First-principles data

| compound | space group | system | theory | result | experimental value |
|---|---|---|---|---|---|
| Ga3In3SSe5 | Cm | +1.5% biaxial (001) strain at constant perpendicular cell length | HSE06+D3(BJ) | calculated smallest direct gap 1.431 eV; energy relative to the unstrained cell 2.681 meV/atom; mean in-plane stress, positive in tension 1.068 GPa | - |
| ordered Cd0.5Hg0.5Se0.25S0.75 | C2 | - | DFT-HSE06 | calculated smallest direct gap 1.047 eV | - |
| NO4Rb2Tl | Imm2 | - | DFT-HSE06 | calculated smallest direct gap 4.553 eV | - |
| AlBN2 | P-4m2 | +2% biaxial (001) strain at constant perpendicular cell length | DFT-HSE06 | calculated smallest direct gap 4.370 eV | - |
| CdCN2 | I-42d | +0.75% biaxial strain in the (100) plane | DFT-HSE06 | calculated smallest direct gap 4.101 eV; energy relative to the unstrained cell 0.409 meV/atom; mean in-plane stress, positive in tension 0.518 GPa | - |
| As5GaSc4 | Imm2 | - | DFT-HSE06 | calculated smallest direct gap 2.064 eV | - |
| ordered In0.25Al0.75Sb0.5As0.5 | Cm | under biaxial strain of -0.8% in the (010) plane | r²SCAN+D4 | calculated smallest direct gap 0.505 eV | - |
| Ca3N2 (calcium nitride) | P6_3/mmc | - | SCAN | calculated smallest direct gap 1.765 eV | Ca3N2 (α, anti-bixbyite, Ia-3): band gap = 1.55 eV |